Relaxed structures from a DFT study of Ti on W's site in free-standing monolayer WS2 (2H) under 2% biaxial tension

They can include metastable forms and reference structures, such as a clean host or a free molecule. Learned potentials proposed many of the starting structures, and made any amorphous part.

A slab (S72TiW35), relaxed in rev-vdW-DF2:
108
Lattice="19.4202 0 0 -9.7101 16.8184 0 0 0 19" pbc="T T F"
S 6.477 1.869 7.949
S 9.71 1.869 7.947
S 12.943 1.869 7.949
S -1.624 4.71 7.948
S 1.624 4.71 7.948
S 4.857 4.675 7.949
S 8.093 4.672 7.948
S 11.328 4.672 7.948
S 14.563 4.675 7.948
S -3.238 7.487 7.944
S 0 7.496 7.943
S 3.238 7.487 7.944
S 6.474 7.474 7.947
S 9.71 7.474 7.948
S 12.946 7.474 7.947
S -4.845 10.271 7.944
S -1.615 10.28 7.944
S 1.615 10.28 7.944
S 4.845 10.271 7.944
S 8.09 10.275 7.949
S 11.33 10.275 7.949
S -6.443 13.057 7.948
S -3.219 13.071 7.943
S 0 13.077 7.945
S 3.219 13.071 7.943
S 6.444 13.057 7.948
S -4.82 15.87 7.948
S -1.607 15.879 7.944
S 1.607 15.879 7.944
S 4.819 15.87 7.948
S 0 1.915 7.975
S 3.234 1.867 7.954
S 16.187 1.866 7.955
S 9.71 13.085 7.954
S -8.051 15.861 7.975
S 8.052 15.861 7.975
Ti 0 0 9.495
W 9.71 -0.001 9.501
W -1.619 2.845 9.497
W 1.62 2.844 9.497
W 4.851 2.801 9.499
W 8.093 2.804 9.501
W 11.327 2.803 9.501
W 14.569 2.801 9.499
W -3.245 5.625 9.5
W 0 5.636 9.499
W 3.244 5.626 9.499
W 6.475 5.607 9.501
W 9.71 5.606 9.501
W 12.946 5.607 9.501
W -4.854 8.41 9.501
W -1.618 8.418 9.5
W 1.618 8.418 9.5
W 4.854 8.41 9.5
W 8.092 8.408 9.501
W 11.329 8.408 9.501
W -6.461 11.196 9.5
W -3.229 11.208 9.501
W 0 11.212 9.501
W 3.229 11.208 9.5
W 6.461 11.196 9.5
W 9.71 11.217 9.499
W -8.057 13.994 9.497
W -4.83 14.001 9.499
W -1.611 14.011 9.501
W 1.611 14.011 9.501
W 4.83 14.001 9.499
W 8.057 13.994 9.497
W -6.437 16.799 9.497
W -3.216 16.815 9.5
W 3.216 16.816 9.5
W 6.437 16.798 9.497
S 0 1.914 11.017
S 3.232 1.866 11.041
S 16.189 1.866 11.04
S -1.624 4.708 11.049
S 1.624 4.708 11.049
S -6.445 13.059 11.049
S 6.445 13.058 11.049
S 9.71 13.086 11.041
S -8.053 15.862 11.018
S -4.822 15.871 11.049
S 4.821 15.871 11.049
S 8.053 15.862 11.018
S 6.476 1.868 11.051
S 9.71 1.869 11.055
S 12.945 1.868 11.051
S 4.856 4.674 11.051
S 8.092 4.672 11.054
S 11.328 4.672 11.054
S 14.564 4.674 11.051
S -3.238 7.486 11.056
S 0 7.494 11.057
S 3.238 7.486 11.056
S 6.474 7.474 11.054
S 9.71 7.474 11.054
S 12.946 7.474 11.054
S -4.846 10.271 11.057
S -1.615 10.28 11.057
S 1.615 10.28 11.057
S 4.846 10.271 11.056
S 8.09 10.276 11.051
S 11.33 10.276 11.051
S -3.22 13.071 11.057
S 0 13.077 11.057
S 3.22 13.071 11.057
S -1.608 15.88 11.057
S 1.608 15.879 11.056

A slab (S72TiW35, charge -1, net moment 1 μB), relaxed in rev-vdW-DF2:
108
Lattice="19.4202 0 0 -9.7101 16.8184 0 0 0 19" pbc="T T F"
S 6.474 1.867 7.948
S 9.71 1.868 7.947
S 12.947 1.867 7.949
S -1.621 4.698 7.946
S 1.621 4.698 7.946
S 4.854 4.673 7.948
S 8.091 4.671 7.948
S 11.329 4.671 7.948
S 14.567 4.673 7.949
S -3.236 7.483 7.945
S 0 7.489 7.944
S 3.236 7.484 7.945
S 6.473 7.475 7.947
S 9.71 7.475 7.948
S 12.948 7.475 7.947
S -4.847 10.274 7.945
S -1.616 10.28 7.945
S 1.615 10.28 7.945
S 4.847 10.274 7.945
S 8.09 10.279 7.948
S 11.33 10.278 7.948
S -6.452 13.065 7.946
S -3.225 13.074 7.944
S 0 13.078 7.945
S 3.225 13.074 7.944
S 6.452 13.065 7.946
S -4.831 15.873 7.946
S -1.611 15.879 7.945
S 1.611 15.879 7.945
S 4.831 15.873 7.946
S 0 1.904 7.965
S 3.231 1.866 7.953
S 16.189 1.865 7.954
S 9.71 13.087 7.953
S -8.061 15.866 7.965
S 8.061 15.866 7.965
Ti 0 0 9.499
W -1.62 2.835 9.499
W 1.62 2.835 9.499
W 4.851 2.801 9.5
W 8.092 2.802 9.5
W 11.328 2.802 9.5
W 14.569 2.801 9.5
W -3.239 5.621 9.5
W 0 5.628 9.5
W 3.239 5.621 9.5
W 6.473 5.607 9.5
W 9.71 5.606 9.5
W 12.948 5.607 9.5
W -4.852 8.411 9.5
W -1.618 8.416 9.5
W 1.618 8.416 9.5
W 4.852 8.411 9.5
W 8.091 8.41 9.5
W 11.329 8.41 9.5
W -6.462 11.203 9.5
W -3.23 11.209 9.5
W 0 11.212 9.5
W 3.23 11.209 9.5
W 6.462 11.203 9.5
W 9.71 11.217 9.5
W -8.065 13.998 9.499
W -4.837 14.005 9.5
W -1.612 14.011 9.5
W 1.612 14.011 9.5
W 4.836 14.005 9.5
W 8.065 13.998 9.499
W -6.445 16.804 9.499
W -3.223 16.813 9.5
W 0 16.815 9.5
W 3.223 16.813 9.5
W 6.445 16.803 9.499
S 0 1.904 11.033
S 3.231 1.865 11.046
S 16.19 1.865 11.046
S 9.71 13.088 11.046
S -8.061 15.866 11.033
S 8.061 15.866 11.033
S 6.473 1.867 11.051
S 9.71 1.868 11.053
S 12.947 1.867 11.052
S -1.621 4.698 11.053
S 1.621 4.698 11.053
S 4.854 4.673 11.051
S 8.091 4.671 11.052
S 11.329 4.671 11.053
S 14.567 4.673 11.052
S -3.236 7.483 11.055
S 0 7.488 11.056
S 3.236 7.483 11.055
S 6.473 7.475 11.053
S 9.71 7.475 11.053
S 12.947 7.475 11.053
S -4.848 10.274 11.055
S -1.616 10.28 11.056
S 1.616 10.28 11.056
S 4.848 10.274 11.055
S 8.09 10.279 11.051
S 11.33 10.279 11.051
S -6.452 13.066 11.053
S -3.225 13.074 11.056
S 0 13.078 11.056
S 3.225 13.074 11.056
S 6.452 13.066 11.053
S -4.831 15.873 11.053
S -1.611 15.88 11.055
S 1.611 15.88 11.056
S 4.831 15.873 11.053

A slab (S72TiW35, charge -2), relaxed in rev-vdW-DF2:
108
Lattice="19.4202 0 0 -9.7101 16.8184 0 0 0 19" pbc="T T F"
S 6.472 1.865 7.949
S 9.71 1.866 7.948
S 12.949 1.865 7.949
S -1.618 4.684 7.945
S 1.617 4.684 7.945
S 4.85 4.672 7.949
S 8.09 4.671 7.949
S 11.33 4.671 7.949
S 14.57 4.672 7.949
S -3.234 7.481 7.946
S 0 7.482 7.946
S 3.234 7.48 7.946
S 6.471 7.476 7.949
S 9.71 7.477 7.949
S 12.949 7.477 7.949
S -4.849 10.277 7.946
S -1.616 10.279 7.945
S 1.616 10.279 7.945
S 4.849 10.277 7.945
S 8.089 10.282 7.949
S 11.331 10.282 7.95
S -6.462 13.075 7.945
S -3.231 13.077 7.946
S 0 13.078 7.945
S 3.231 13.077 7.945
S 6.463 13.076 7.944
S -4.845 15.877 7.944
S -1.615 15.879 7.945
S 1.615 15.879 7.945
S 4.845 15.877 7.944
S 0 1.886 7.951
S 3.231 1.866 7.952
S 16.189 1.866 7.952
S 9.711 13.087 7.952
S -8.077 15.874 7.951
S 8.077 15.875 7.951
Ti 0 0 9.499
W -1.621 2.823 9.5
W 1.622 2.822 9.5
W 4.851 2.801 9.5
W 8.091 2.8 9.5
W 11.329 2.8 9.499
W 14.57 2.801 9.5
W -3.232 5.617 9.5
W 0 5.618 9.501
W 3.232 5.616 9.501
W 6.47 5.607 9.5
W 9.71 5.606 9.5
W 12.95 5.607 9.5
W -4.85 8.412 9.5
W -1.617 8.415 9.5
W 1.616 8.415 9.5
W 4.85 8.412 9.5
W 8.09 8.411 9.5
W 11.33 8.411 9.5
W -6.462 11.211 9.5
W -3.231 11.211 9.5
W 0 11.212 9.5
W 3.231 11.211 9.5
W 6.462 11.211 9.5
W 9.71 11.217 9.5
W -8.077 14.003 9.5
W -4.845 14.01 9.5
W -1.614 14.011 9.5
W 1.614 14.011 9.499
W 4.845 14.01 9.499
W 8.077 14.002 9.5
W -6.455 16.811 9.5
W -3.23 16.809 9.5
W 0 16.813 9.499
W 3.23 16.809 9.499
W 6.455 16.811 9.5
S 0 1.885 11.048
S 3.232 1.865 11.048
S 16.189 1.866 11.048
S 9.71 13.087 11.049
S -8.077 15.876 11.048
S 8.078 15.875 11.048
S 6.472 1.865 11.05
S 9.71 1.866 11.051
S 12.949 1.865 11.05
S -1.618 4.684 11.055
S 1.617 4.684 11.056
S 4.851 4.671 11.051
S 8.09 4.671 11.051
S 11.33 4.671 11.051
S 14.57 4.672 11.051
S -3.234 7.48 11.055
S 0 7.482 11.055
S 3.234 7.48 11.055
S 6.471 7.476 11.052
S 9.71 7.477 11.051
S 12.949 7.476 11.052
S -4.849 10.278 11.055
S -1.616 10.28 11.055
S 1.616 10.28 11.055
S 4.849 10.278 11.054
S 8.089 10.282 11.051
S 11.331 10.282 11.051
S -6.462 13.076 11.056
S -3.23 13.077 11.054
S 0 13.078 11.054
S 3.23 13.077 11.053
S 6.463 13.076 11.055
S -4.845 15.878 11.055
S -1.615 15.879 11.054
S 1.615 15.879 11.053
S 4.845 15.877 11.055
